First-principles data

AlN in P6_3mc, No. 186, ordered alloy formed by replacing 1 out of every 8 Al atoms with Mn, B4 parent lattice, cell formula Al7MnN8, cell symmetry P3m1, total charge 0, shear plane (10-10), shear direction [-12-10], all other stresses zero / r2SCAN / Mn-N bond length (most elongated bond of this type) under a shear strain of 0% 2.025 Å / Mn-N bond length (most elongated bond of this type) under a shear strain of 1.4% 2.026 Å / Mn-N bond length (most elongated bond of this type) under a shear strain of 3.5% 2.029 Å / Mn-N bond length (most elongated bond of this type) under a shear strain of 7% 2.036 Å / Mn-N bond length (most elongated bond of this type) under a shear strain of 10.5% 2.044 Å / Mn-N bond length (most elongated bond of this type) under a shear strain of 14% 2.054 Å